[PBE] hcp Mg: density of states within about 0.2 eV of the Fermi energy = 0.410 states/eV per atom, direction-averaged Drude plasma frequency = 7.697 eV, unscreened plasma energy in the basal plane = 7.554 eV, c-axis unscreened plasma energy = 7.976 eV, direction-averaged ρλ = 9.596 10⁻¹⁶ Ω m², in-plane ρ0 × λ (⊥ c) = 9.797 10⁻¹⁶ Ω m²
[PBEsol] ZrTi2N3 in I4/mmm, -4.5% uniaxial strain along [100]: density of states within about 0.2 eV of the Fermi energy = 0.369 states/eV per atom, energy difference ΔE with respect to the unstrained lattice = 29.84 meV/atom, uniaxial normal stress (compression negative) = -20.66 GPa
[PBE] ZnAl in No. 166: density of states within about 0.2 eV of the Fermi energy = 0.341 states/eV per atom, average vF = 13.88 10⁵ m/s
[r2SCAN+SOC] Th2SbN2 in No. 139: density of states within about 0.2 eV of the Fermi energy = 0.198 states/eV per atom
[LDA] AuCu3Ge4 in No. 10, +1.5% uniaxial strain along [100]: density of states within about 0.2 eV of the Fermi energy = 0.349 states/eV per atom
[PBE] Mn2NiAuAs2 in R3m, on the lattice of Mn2NiAuSb2: density of states within about 0.2 eV of the Fermi energy = 0.257 states/eV per atom, degree of spin polarisation around EF = 72.87 %, largest atomic spin magnetic moment = 4.142 μB
[PBE+rVV10L] WTiO4 in Cmmm, +3% biaxial strain in the (010) plane: density of states within about 0.2 eV of the Fermi energy = 0.706 states/eV per atom
[rev-vdW-DF2] Pt3CoGeSi3 in No. 6, -0.5% biaxial strain in the (001) plane: density of states within about 0.2 eV of the Fermi energy = 0.290 states/eV per atom
[r2SCAN] Ni3Cu3Al2 in No. 166, on the lattice of Ni3Cu3Sn2: density of states within about 0.2 eV of the Fermi energy = 0.527 states/eV per atom
[PBE] TaNb2N3 in No. 8, -1.6% biaxial strain in the (001) plane: density of states within about 0.2 eV of the Fermi energy = 0.088 states/eV per atom
[revTPSS] TaNbAl6 in No. 123: density of states within about 0.2 eV of the Fermi energy = 0.128 states/eV per atom
[AM05] Mn5FeSn2 in No. 38, at 10 GPa: density of states within about 0.2 eV of the Fermi energy = 0.853 states/eV per atom, degree of spin polarisation around EF = 36.71 %, largest atomic spin magnetic moment = 1.637 μB
[PBE] HfSi3C2Ge2 in No. 156: density of states within about 0.2 eV of the Fermi energy = 0.331 states/eV per atom
[LDA] AgCuIn in P3m1: density of states within about 0.2 eV of the Fermi energy = 0.225 states/eV per atom
[PBE] Au2Ni3Sn2 in Cm, -1.6% uniaxial strain along [010]: density of states within about 0.2 eV of the Fermi energy = 0.650 states/eV per atom, energy difference ΔE with respect to the unstrained lattice = 0.989 meV/atom, uniaxial normal stress (compression negative) = -1.127 GPa
[r2SCAN] Be2Sc in No. 227, at 9 GPa (remark: doubtful): density of states within about 0.2 eV of the Fermi energy = 0.411 states/eV per atom
[optB88-vdW] GePb3C4 in No. 160: density of states within about 0.2 eV of the Fermi energy = 0.176 states/eV per atom
[TPSS] TaGe2 in Fddd: density of states within about 0.2 eV of the Fermi energy = 0.395 states/eV per atom
[PBE] TiYO3 in No. 156, at 5 GPa: density of states within about 0.2 eV of the Fermi energy = 0.386 states/eV per atom, degree of spin polarisation around EF = 94.27 %, largest atomic spin magnetic moment = 0.873 μB; vs observed: TiYO3 (Pnma) at ambient pressure: ordered moment 0.77 μB (powder, for Ti, low temperature, neutron diffraction)
[r2SCAN] SiSn in No. 221: density of states within about 0.2 eV of the Fermi energy = 0.501 states/eV per atom, average vF = 15.31 10⁵ m/s, total energy with respect to the R-3m structure = 414.5 meV/atom
[PBE] WMoN2 in No. 156, +1% uniaxial strain along [11-20]: density of states within about 0.2 eV of the Fermi energy = 0.683 states/eV per atom, energy difference ΔE with respect to the unstrained lattice = 0.782 meV/atom, uniaxial normal stress (compression negative) = 2.142 GPa
[PBEsol] SnCuPF in No. 123: density of states within about 0.2 eV of the Fermi energy = 0.131 states/eV per atom, Hill-averaged shear modulus GH = 38.76 GPa, Young's modulus E in the Hill approximation = 100.2 GPa, elastic constant C11 = 109.9 GPa, elastic constant C12 = 47.22 GPa, elastic constant C13 = 38.13 GPa
[LDA] TiHfCN in No. 123, +1.5% biaxial strain in the (001) plane, other dimensions held: density of states within about 0.2 eV of the Fermi energy = 0.287 states/eV per atom, average vF = 6.770 10⁵ m/s, energy difference ΔE with respect to the unstrained lattice = 10.86 meV/atom, average in-plane stress (tensile positive) = 10.75 GPa
[PBE] TlAlAs2 in No. 123, at 4.5 GPa (remark: doubtful): density of states within about 0.2 eV of the Fermi energy = 0.350 states/eV per atom
[PBE] AgInPCl in P-6m2, at 6 GPa: density of states within about 0.2 eV of the Fermi energy = 0.462 states/eV per atom, average vF = 5.549 10⁵ m/s
[PBE] MnZn in No. 221, +2% biaxial strain in the (110) plane: density of states within about 0.2 eV of the Fermi energy = 0.508 states/eV per atom, average vF = 2.902 10⁵ m/s, degree of spin polarisation around EF = -34.36 %, largest atomic spin magnetic moment = 2.779 μB; vs observed: unstrained Mn0.50Zn0.50 (alloy, β1, CsCl type, Pm-3m): ordered moment 3.4 μB (for Mn, canted, total Mn moment, neutron diffraction)
[r2SCAN] TiMo3CN3 in No. 156, +1.6% biaxial strain in the (0001) plane: density of states within about 0.2 eV of the Fermi energy = 0.337 states/eV per atom, energy difference ΔE with respect to the unstrained lattice = 10.94 meV/atom, average in-plane stress (tensile positive) = 10.69 GPa
[PBEsol] TiFeO3 in No. 161, on the lattice of ScFeO3: density of states within about 0.2 eV of the Fermi energy = 0.471 states/eV per atom
[PBEsol] RuPt in No. 166, +1% biaxial strain in the (0001) plane, other dimensions held: density of states within about 0.2 eV of the Fermi energy = 1.402 states/eV per atom, average vF = 4.402 10⁵ m/s, energy difference ΔE with respect to the unstrained lattice = 6.262 meV/atom, average in-plane stress (tensile positive) = 7.185 GPa
[PBEsol] SnGe5Si2 in No. 156, -1.5% uniaxial strain along [0001]: density of states within about 0.2 eV of the Fermi energy = 0.094 states/eV per atom
[WC] CeTe3, freestanding sheet (remark: doubtful): density of states within about 0.2 eV of the Fermi energy = 1.510 states/eV per atom, degree of spin polarisation around EF = 79.99 %
[LDA] YPt3B in R-3m: density of states within about 0.2 eV of the Fermi energy = 0.453 states/eV per atom